DFT results

Formula	System	Theory	Remark	¹⁷O quadrupole coupling C_Q (eQV_zz/h) [MHz]	η_Q
amorphous InGaO_x (In/Ga = 1/5)	O atom (bonded to 1 In and 2 Ga; 3.00 Å from the defect) at an O vacancy (charge +2; the missing O was bonded to 1 In and 2 Ga; nearest metals Ga at 2.2 Å, In at 2.3 Å, Ga at 2.7 Å, Ga at 2.9 Å and Ga at 3.3 Å)	r²SCAN	such values missed their lab check; a learned potential made the glass	5.91	0.72